Simulation summary

Within r²SCAN+rVV10, the (221) YWB₄ surface in #65 is found to have a surface energy of 2.7 J/m².

Within r²SCAN, the (101̄1) ordered Sr₀.₅Ca₀.₅In₂As₂ surface in #164 (remark: may be polar) is found to have a surface energy of 0.8 J/m².

the (310) Sc₃C₄ surface in #71 was studied in r²SCAN, where its surface energy equals 1.3 J/m².

Within r²SCAN, the (101̄) ordered BeIn₀.₅Ga₁.₅SnAs₄ surface in #3 is found to have a surface energy of 0.7 J/m².